At the r²SCAN level, layered hexagonal (held flat) GaN with Zn on 8.33% of the cation sites and Ti on 8.33% of the cation sites (clamped to the wurtzite phase's (0001) plane at -2% biaxial strain, one quasi-random Ga40Zn4Ti4N48 cell) (remark: not checked against measurements) shows an energy relative to the wz film of 566.7 meV per formula unit.